crystal & space group & case & method & remark & result \\
\hline
O$_{10}$Ta$_3$V & Amm2 & +1.5% shear deformation between [001] and [100] & PBEsol & - & mean nearest-neighbour (NN) spacing 1.820 angstrom; longest O bond length in the first coordination shell 1.988 angstrom \\
C$_4$GeSi$_3$ & P3m1 & +1.5% uniaxial deformation along [0001] & PBEsol & - & lattice parameter along the a axis 3.110 angstrom; cell length c 10.35 angstrom; calculated density 3.925 g/cm^3; mean nearest-neighbour (NN) spacing 1.905 angstrom; minimum first-shell distance around C 1.894 angstrom; longest C bond length in the first coordination shell 2.014 angstrom \\
scandium aluminate & Imma & - & AM05 & doubtful: it includes the strain energy of another functional's geometry & heat of formation -3.27 eV/atom \\
CdSeSnTe & Ima2 & - & r2SCAN & - & reciprocal of the direction-averaged inverse hole effective mass 0.258 m_e \\
BaCu$_3$O$_4$ & Cmmm & +3.6% shear deformation between [100] and [001] & LDA & - & electronic density of states near the Fermi level (within about 0.2 eV) 0.372 states/eV per atom; E$_{strained}$ − E$_{unstrained}$ 1.292 meV per atom; shear stress 0.791 GPa \\
LaNbO$_8$ScTa & P2 & - & r2SCAN & - & heat of formation -3.44 eV/atom \\
Mo$_2$Se$_7$TeW$_2$ & Pm & -0.75% isotropic strain within the (100) plane & rev-vdW-DF2 & - & reciprocal of the direction-averaged inverse hole effective mass 1.069 m_e; E$_{strained}$ − E$_{unstrained}$ 1.616 meV per atom; average in-plane stress (tensile positive) -1.561 GPa \\
tungsten disulphide & - & freestanding sheet & PBEsol & - & IP 5.73 eV \\
Ge$_2$Te$_5$Y$_2$ & P$\bar{3}$m1 & -1.5% isotropic strain within the (0001) plane & HSE06@PBE & - & computed lowest direct bandgap 1.303 eV \\
cubic Ba$_2$BiO$_6$Ta & - & +3% uniaxial deformation along [111] & r2SCAN & - & average volume per atom 16.1 Å³/atom \\
Bi$_2$CaMg$_2$ & P$\bar{3}$m1 & fixed CaMg$_2$Sb$_2$ cell & PBE & - & polycrystalline shear modulus in the Voigt-Reuss-Hill approximation 25.23 GPa; E$_{Hill}$ 63.78 GPa; elastic stiffness coefficient c$_{11}$ 80.85 GPa; elastic stiffness coefficient c$_{12}$ 33.00 GPa; elastic stiffness coefficient c$_{13}$ 27.09 GPa \\
As$_2$Mg$_4$S & P$\bar{6}$m2 & - & PET-OMat-S (machine-learned potential) & - & average volume per atom 26.7 Å³/atom \\
CoFe & Pm$\bar{3}$m & fixed TiCo cell & PBE & doubtful; without LO-TO splitting & maximum zone-center phonon frequency (no LO-TO splitting) 181 cm-1 \\
calcium fluoride & P4/mmm & - & r2SCAN & doubtful: it includes the strain energy of another functional's geometry & relative energy (fluorite-type polymorph taken as zero) 249.6 meV per atom \\
yttrium dialuminide & Fd$\bar{3}$m & - & PET-OMAD-S (machine-learned potential) & - & average volume per atom 19.8 Å³/atom \\
GeSi$_{15}$ & Amm2 & under biaxial strain of +1.5% in the (010) plane, other dimensions fixed & PBEsol & - & computed lowest direct bandgap 0.489 eV \\